First-principles data

| Formula | System | Theory | Remark | Longest distance from Zn to its first shell of neighbours [Å] |
|---|---|---|---|---|
| hexagonal close-packed zinc | (11$\bar{2}$0) in-plane biaxial strain of +4.5%, no out-of-plane cell relaxation | PBEsol | doubtful | 3.031 |